Computed values

Rh [Fm-3m], P on Rh's site at the 1/2⟨110⟩ 60° dislocation, Burgers vector 1/2⟨110⟩, line along ⟨110⟩, glide plane (111), one defect per 8.0 Å of line / DFT (PBEsol) / nearest-neighbor distance of P at the dislocation core 2.39 angstrom / Löwdin charge on P at the dislocation core -0.05 e / lowest-energy site to core center distance 3.0 angstrom / excess Voronoi volume of its most stable site in the clean dislocation core -2.5 %
W (tungsten) [No. 229], substitutional P (W site) at the 1/2⟨111⟩ dislocation of screw character, 1/2⟨111⟩ dislocation, line along ⟨111⟩, one defect every 8.2 Å along the dislocation / DFT (PBEsol) / nearest-neighbor distance of P at the dislocation core 2.58 angstrom / Löwdin charge on P at the dislocation core -0.14 e / lowest-energy site to core center distance 1.6 angstrom / excess Voronoi volume of its most stable site in the clean dislocation core 3.4 %
Ru (ruthenium) [No. 194], P replacing Ru at the 1/3⟨11-20⟩(0001) edge dislocation, b = 1/3⟨11-20⟩, line direction ⟨1-100⟩, slip plane (0001), one defect per 9.3 Å of dislocation line / DFT (PBEsol) / dNN(P) in the bulk 2.62 angstrom / Löwdin atomic charge on P (bulk) -0.13 e
GaN (gallium nitride) [No. 186], phosphorus on the nitrogen sublattice at a threading mixed dislocation with b = 1/3⟨11-23⟩, b = 1/3⟨11-23⟩, line direction [0001], slip plane (1-100), lowest-energy core found, one defect every 10.4 Å along the line / r2SCAN meta-GGA / nearest-neighbour distance of P in the bulk, charge state 0 2.2 angstrom / q_Löwdin(P), bulk, defect charge 0 -0.21 e / bulk defect relaxation volume (q = 0) 14.3 Å³
Ge (germanium) [No. 227], phosphorus impurity on a germanium site at a pure-edge Lomer dislocation, Burgers vector 1/2⟨110⟩, line along ⟨110⟩, glide plane (001), core structure: 5/7 ring, one defect per 16.1 Å of line / r2SCAN meta-GGA (remark: the crystal between the cell's cores is strongly sheared) / distance between P and its closest neighboring atom at the core, charge +1 2.32 angstrom / Löwdin Q(P), core site, charge state +1 0.10 e / distance of the lowest-energy site from the dislocation core centre, charge state +1 4.5 angstrom / excess Voronoi volume of its most stable site in the clean dislocation core, for charge state +1 -10.7 %